DFT results

formula & symmetry & theory & volume per atom [Å³ per atom] \\
\hline
SrMgAu2Sn2 & P-3m1 & DFT (PBEsol) & 23.4 \\
LuSbS & I4/mmm & hybrid DFT (HSE06) & 22.9 \\